Computed values

r2SCAN+rVV10 run on H1 Lu1 Se1 in P-6m2 finished: density = 9.17 g/cm³, energy above competing phases = -109 meV/atom